DFT results

r2SCAN+rVV10 gives KTlAsSe₃ (space group Pmmn, No. 59) a mean Bader basin volume (K) of 22.0 Å³, a mean Bader basin volume (Tl) of 32.2 Å³, a mean Bader basin volume (As) of 20.0 Å³ and a mean Bader basin volume (Se) of 36.3 Å³. r2SCAN+rVV10 predicts that NbSe₃ (space group Cmcm, No. 63) has a mean Bader basin volume (Nb) of 13.1 Å³ and a mean Bader basin volume (Se) of 24.4 Å³. r2SCAN+rVV10 gives CeCl₃·7H₂O (space group P-1, No. 2) a mean Bader basin volume (Ce) of 17.1 Å³, a mean Bader basin volume (O) of 17.0 Å³, a mean Bader basin volume (H) of 2.1 Å³ and a mean Bader basin volume (Cl) of 31.8 Å³. r2SCAN+U+rVV10 gives MgMnI4 (space group R-3m) a mean Bader basin volume (Mg) of 6.5 Å³, a mean Bader basin volume (Mn) of 13.6 Å³ and a mean Bader basin volume (I) of 46.1 Å³. r2SCAN gives K₃In₃RuO₈ (space group R-3m, No. 166) a mean Bader basin volume (K) of 18.2 Å³, a mean Bader basin volume (In) of 12.4 Å³, a mean Bader basin volume (Ru) of 11.4 Å³ and a mean Bader basin volume (O) of 14.5 Å³. r2SCAN gives La₁₀NiSi₅ (space group Fmm2, No. 42) a mean Bader basin volume (La) of 26.9 Å³, a mean Bader basin volume (Ni) of 24.1 Å³ and a mean Bader basin volume (Si) of 31.5 Å³. r2SCAN predicts that Y₂Rh₅ZnGa₂ (space group P4/mbm, No. 127) has a mean Bader basin volume (Y) of 14.1 Å³, a mean Bader basin volume (Rh) of 19.7 Å³, a mean Bader basin volume (Zn) of 13.2 Å³ and a mean Bader basin volume (Ga) of 12.1 Å³. r2SCAN+rVV10 predicts that CsRb₂Ge₂Cl₇ (space group C2/m, No. 12) has a mean Bader basin volume (Cs) of 38.2 Å³, a mean Bader basin volume (Rb) of 29.6 Å³, a mean Bader basin volume (Ge) of 16.0 Å³ and a mean Bader basin volume (Cl) of 33.0 Å³.